Si0.5Ge0.5(100)-(2×1):Cl surface with one Cl bonded to each dimer atom, one impact of a neutral 15 eV Ar atom, θi = 0°, b = 0.53 Å from Cl at +2.0 Å and 1.22 Å from Ge at 0 Å relative to the top, T_slab = 0 K, at max force on the projectile
functional: r2SCAN+rVV10 on r2SCAN geometries
remark: not checked against measurements; one trajectory, not a mean
potential energy V (zero for the slab at rest with the projectile far away): 7.54 eV

a-GaZnO (Ga:Zn = 1:1), O atom (bonded to 2 Ga and 1 Zn; 1.59 Å from the defect) at interstitial H (charge -1; as a hydroxyl; nearest metals Ga at 2.4 Å, Zn at 2.5 Å, Zn at 2.5 Å, Ga at 2.8 Å and Ga at 3.0 Å)
functional: HSE06 on r2SCAN geometries
remark: such values missed their lab check; a learned potential made the glass; metals trap two of the electrons
C_Q(¹⁷O): 3.64 MHz

α-quartz GeO2, Y-P pair (YGe–PGe), charge +1, spin 1/2, about C1 symmetry, nucleus: P with 4 O at 1.49 to 1.56 Å, part of the defect, 3.65 Å from the atom with the most spin
functional: DFT-HSE06
remark: a lower, rearranged state exists; the isotropic part lacks core polarization
³¹P A-tensor principal component of least magnitude: 0.66 MHz
³¹P A-tensor principal component of second-largest magnitude: -1.12 MHz
³¹P A-tensor principal component of greatest magnitude: -1.16 MHz

α-cristobalite SiO2(101) with 2.4 OSiMe3 and 2.4 OH per nm², C atom (in CH2; bonded to 2 H, and to C and Si of the surface) of reacted CH2 (turned into C2H5 (with CH3 from the slab, on Si)), coverage 0.61 per nm²
functional: r2SCAN ΔSCF on r2SCAN+rVV10 geometries
remark: its lab check passed, but had no case like this; one of several forms of this termination; other products may be lower
C 1s binding energy (referenced to the vacuum level of the adsorbate-free surface, calibrated to one measured line): 288.81 eV

amorphous In-Ga-Zn oxide (In:Ga:Zn = 10:1:1), O atom (neighbours In at 2.13 Å (which has 5 O), In at 2.20 Å (4 O), In at 2.23 Å (6 O), In at 2.36 Å (6 O); 3.44 Å from the defect) at an O vacancy holding one H (charge 0; as H on metal; the missing O was bonded to 4 In; nearest metals In at 1.9 Å, In at 2.0 Å, In at 2.5 Å, In at 2.9 Å and In at 4.1 Å)
functional: DFT-r2SCAN
remark: not checked against measurements; a learned potential made the glass; it may ionize in a larger cell; this form is never the stable one in HSE06
¹⁷O Fermi contact term: -52.4 MHz
¹⁷O hyperfine coupling Axx (smallest-magnitude principal value): -44.0 MHz
principal ¹⁷O hyperfine coupling constant of intermediate magnitude: -44.0 MHz
oxygen-17 principal hyperfine parameter A of largest magnitude: -69.1 MHz

Ca at the Cu(111)/Ru(0001) coincidence interface, solute on the most open Cu site, interfacial coverage 1 atom / 0.72 nm², surface cells matched 13:12, rotation 16.1°, Ru strained -2.7% and -2.7%
functional: DFT-r2SCAN
remark: not checked against measurements; an idealized interface, with no sites tried inside the Ru
solute binding energy relative to a substitutional site in bulk Cu, negative if bound: -0.54 eV

wurtzite CdSe (space group P63mc), interstitial Li, with the pure elements as reservoirs
functional: rev-vdW-DF2 with HSE06 band edges
remark: a lower state may be missing; not checked against measurements
energy of defect formation with the Fermi level at the gap centre: -1.49 eV
defect charge state q (EF at midgap): 1 e

regular O atom near the interface of SiO2 on Si0.75Ge0.25(001) strained to Si, 0.5 Å into the amorphous SiO2 from interface 1, total charge +1, reaction: H in a bond of the channel → H on the interface's O
functional: HSE06 + transition-state theory with a kT/h prefactor
remark: one path at one site in one model; not checked against measurements
zero-point-corrected log10 of the reverse reaction rate in s⁻¹ at 125 °C: -2.0
zero-point-corrected log10 of the reverse reaction rate in s⁻¹ at 400 °C: 4.3